We ran r2SCAN+rVV10 on a (0001)-oriented surface of P₂TeS₆ [R3] (3 S termination above P, from the bulk band edges) and found that its E_vac − E_CBM is 4.61 eV.